Calculated properties

[anisotropic Eliashberg theory in r2SCAN] Hf2Nb2In (space group P4/nmm): superconducting transition temperature from anisotropic Eliashberg theory with the r2SCAN functional = 9.2 K
[anisotropic Eliashberg theory in r2SCAN] L21 Ni2ZrAl: superconducting transition temperature from anisotropic Eliashberg theory with the r2SCAN functional = 6.6 K
[anisotropic Eliashberg theory in r2SCAN] Hf6TaN8 (space group Fm-3m): superconducting transition temperature from anisotropic Eliashberg theory with the r2SCAN functional = 11.0 K
[anisotropic Eliashberg theory in r2SCAN] ZrRhIn (space group P-62m): superconducting transition temperature from anisotropic Eliashberg theory with the r2SCAN functional = 6.4 K
[anisotropic Eliashberg theory in r2SCAN] Na6RhH8 (space group Fm-3m): superconducting transition temperature from anisotropic Eliashberg theory with the r2SCAN functional = 0.0 K
[anisotropic Eliashberg theory in r2SCAN] NbPtGe (space group Pnma): superconducting transition temperature from anisotropic Eliashberg theory with the r2SCAN functional = 6.7 K
[anisotropic Eliashberg theory in r2SCAN] HfTa2Nb5 (space group R3m): superconducting transition temperature from anisotropic Eliashberg theory with the r2SCAN functional = 11.8 K
[anisotropic Eliashberg theory in r2SCAN] CaZn2 (space group P63/mmc): superconducting transition temperature from anisotropic Eliashberg theory with the r2SCAN functional = 0.4 K